crystal & symmetry & functional & result \\
\hline
zinc-blende Ge$_{0.5}$Si$_{0.5}$ & - & HSE06 + SOC & S (undoped, τ ∝ 1/DOS, 600 K) 321 μV K⁻¹; S (undoped, τ ∝ 1/DOS, 900 K) 187 μV K⁻¹ \\
monoclinic Ba$_{2}$NdRuO$_{6}$ & C2/m & HSE & electronic part of the relative permittivity (ε$_{el}$) 5.04; n 2.24; birefringence 0.011; below-gap reflectance 0.147; optical polarizability 21.1 Å³ per formula unit \\